Simulation summary

the reaction Ir(CH2CH)(acac)* → Ir(acac)* + CH2CH* on Ir(100) (acac: acetylacetonate) was studied in harmonic transition-state theory on RPBE//rev-vdW-DF2, where its log10 of the forward rate coefficient in s⁻¹ at 200 °C equals 8.9, its log10 of the forward rate coefficient in s⁻¹ at 300 °C equals 9.8, its log10 of the forward rate coefficient in s⁻¹ at 400 °C equals 10.5 and its log10 kb (s⁻¹ per site, unit coverages) at 300 °C equals 7.9.
Within harmonic transition-state theory on r2SCAN+rVV10//rev-vdW-DF2, the reaction Co(tmeda)* + O* → Co(CH3N(CH3)CH2CHN(CH3)CH3)* + OH* on Co(0001) (tmeda: tetramethylethylenediamine) (remark: the same calculation in rev-vdW-DF2 missed its lab check on barriers) is found to have a log10 of the forward reaction rate per site in s⁻¹ at unit coverages and 200 °C of -4.3, a log10 of the forward reaction rate per site in s⁻¹ at unit coverages and 300 °C of -1.3, a log10 of the forward reaction rate per site in s⁻¹ at unit coverages and 400 °C of 0.8 and a log10 kb (s⁻¹ per site, unit coverages) at 300 °C of 4.3.